DFT (PBEsol) run on N diffusion along the fcc Rh Σ3[1-10](112) STGB (remark: the same calculation in r2SCAN missed its lab check) finished: segregation energy relative to the most stable site in bulk Rh (negative = favourable) = -0.74 eV